First-principles data

Sc3Pd2Ge4 (C2/m) by r2SCAN => permittivity at 633 nm (ε1) 6.3, permittivity at 633 nm (ε2) 21
La2Cu3Ge (Fmmm) by r2SCAN => permittivity at 633 nm (ε1) -5.6, permittivity at 633 nm (ε2) 16
La3NiAl4 (Pmmn) by r2SCAN => permittivity at 633 nm (ε1) -1.5, permittivity at 633 nm (ε2) 23
LaScNi4 (F-43m) by r2SCAN => permittivity at 633 nm (ε1) -5.5, permittivity at 633 nm (ε2) 32
Sc2Zn3Al3 (Pmmm) by r2SCAN => permittivity at 633 nm (ε1) 0.68, permittivity at 633 nm (ε2) 21
V3Pd (Cmmm) by r2SCAN => permittivity at 633 nm (ε1) -3.1, permittivity at 633 nm (ε2) 29
Hf3NiPt2Zn3 (P-62m) by r2SCAN => permittivity at 633 nm (ε1) 3.6, permittivity at 633 nm (ε2) 27
Ca2Zn3Al5 (P-4m2) by r2SCAN => permittivity at 633 nm (ε1) -3.0, permittivity at 633 nm (ε2) 34
Mg3Cu4Ga4 (Immm) by r2SCAN => permittivity at 633 nm (ε1) -21, permittivity at 633 nm (ε2) 23
Sr4CaNb3O12 (Im-3m) by r2SCAN => permittivity at 633 nm (ε1) 3.2, permittivity at 633 nm (ε2) 0.23
LaRhIrGe2 (P4/nmm) by r2SCAN => permittivity at 633 nm (ε1) -1.9, permittivity at 633 nm (ε2) 14
Sc5IrPt4 (P4/mmm) by r2SCAN => permittivity at 633 nm (ε1) -7.8, permittivity at 633 nm (ε2) 8.0
Mg3TaRh4 (Pmmm) by r2SCAN => permittivity at 633 nm (ε1) 0.99, permittivity at 633 nm (ε2) 21
Tl2Ra3O5Cl2 (I4/mmm) by r2SCAN => permittivity at 633 nm (ε1) 4.3, permittivity at 633 nm (ε2) 0.97
K3Ag2PbCl9 (P-3m1) by r²SCAN+rVV10 => permittivity at 633 nm (ε1) -0.37, permittivity at 633 nm (ε2) 1.5
Ta4NiGe (P4/mcc) by r2SCAN => permittivity at 633 nm (ε1) 6.7, permittivity at 633 nm (ε2) 25
LaPd2Al4Si (P4/nmm) by r2SCAN => permittivity at 633 nm (ε1) 0.28, permittivity at 633 nm (ε2) 13
LaNi5Si3 (Cmcm) by r2SCAN => permittivity at 633 nm (ε1) -2.2, permittivity at 633 nm (ε2) 18
ScW4Mo5 (P4/mmm) by r2SCAN => permittivity at 633 nm (ε1) -6.1, permittivity at 633 nm (ε2) 34
C14 TmOs2 by r2SCAN => permittivity at 633 nm (ε1) -2.0, permittivity at 633 nm (ε2) 34
WRu3 (Pmm2) by r2SCAN => permittivity at 633 nm (ε1) -0.53, permittivity at 633 nm (ε2) 39
CaLa2SnO (P4/mmm) by r²SCAN+rVV10 => permittivity at 633 nm (ε1) 4.1, permittivity at 633 nm (ε2) 10
Pd8Al2Si (C2/m) by r2SCAN => permittivity at 633 nm (ε1) -4.9, permittivity at 633 nm (ε2) 20
Sc4Si2N (I4/mmm) by r2SCAN => permittivity at 633 nm (ε1) 5.3, permittivity at 633 nm (ε2) 19
La2CuZn16 (R3m) by r2SCAN => permittivity at 633 nm (ε1) -4.4, permittivity at 633 nm (ε2) 31
Pd6Pt5In (Cmmm) by r2SCAN => permittivity at 633 nm (ε1) -17, permittivity at 633 nm (ε2) 19
NdIrSi3 (I4mm) by r2SCAN => permittivity at 633 nm (ε1) 1.4, permittivity at 633 nm (ε2) 25
Ag2AuTe3 (Immm) by r2SCAN => permittivity at 633 nm (ε1) -6.1, permittivity at 633 nm (ε2) 3.1
Rh2Zn2Ga (P4/mbm) by r2SCAN => permittivity at 633 nm (ε1) 3.7, permittivity at 633 nm (ε2) 15
SrCaMg4 (F-43m) by r2SCAN => permittivity at 633 nm (ε1) -14, permittivity at 633 nm (ε2) 5.4
RbGaSnTe3 (Cmcm) by r²SCAN+rVV10 => permittivity at 633 nm (ε1) 13, permittivity at 633 nm (ε2) 5.4
Sr2Ag3AuSn4 (P-4m2) by r2SCAN => permittivity at 633 nm (ε1) -4.9, permittivity at 633 nm (ε2) 8.2